Crystal & System & Theory & Remark & Result \\
\hline
slab model of the monoclinic HfO$_{2}$ (011) surface (P21/c, free-standing, 8 cation layers) & HF coverage of 3 per 37 Å² on each side & r²SCAN+rVV10 & not checked against measurements & mean d(M–OH) for surface OH bonded to 3 cations 2.26 Å; mean QTAIM charge of surface OH with 3 nearest-neighbour cations -0.68 e; average M–H$_{2}$O bond length for surface H$_{2}$O coordinated to 1 cation 2.28 Å; ⟨q$_{Bader}$⟩ of μ_1-H$_{2}$O at the surface 0.06 e \\
a free-standing (11-20) film of 6 cation layers cut from α (corundum, R-3c) Ga2O3 & indexed on a 5.0 × 5.0 × 13.4 Å cell, with 4 H2O taken up on each face per 39 Å² cell & r²SCAN+rVV10 & not checked against measurements; some molecules are loosely bound and turn easily; sensitive to the arrangement of H & average bond length d of OH with 3 cation neighbors on the higher-vacuum-level side 2.05 Å; ⟨q$_{Bader}$⟩ for OH coordinated by 3 cations on the higher-E$_{vac}$ surface -0.67 e; mean Bader charge of H2O bound to no cations (at the face with the higher vacuum level) 0.01 e \\
slab model of the monoclinic ZrO$_{2}$ (110) surface (P21/c, free-standing, 8 cation layers) & H$_{2}$O coverage of 4 per 39 Å² on each side & r²SCAN+rVV10 & not checked against measurements & mean d(M–OH) for surface OH bonded to 3 cations 2.27 Å; mean QTAIM charge of surface OH with 3 nearest-neighbour cations -0.71 e; average Bader charge q of non-cation-bound H$_{2}$O at the surface 0.00 e; average M–H$_{2}$O bond length for surface H$_{2}$O coordinated to 1 cation 2.23 Å; ⟨q$_{Bader}$⟩ of μ_1-H$_{2}$O at the surface -0.01 e \\
a free-standing (011) film of 8 cation layers cut from monoclinic (P21/c) Hf0.5Zr0.5O2 & Hf and Zr in alternate planes, with 2 H2O taken up on each face per 38 Å² cell & r²SCAN+rVV10 & not checked against measurements; sensitive to the arrangement of H & average bond length d of OH with 3 cation neighbors on the higher-vacuum-level side 2.26 Å; ⟨q$_{Bader}$⟩ for OH coordinated by 3 cations on the higher-E$_{vac}$ surface -0.69 e \\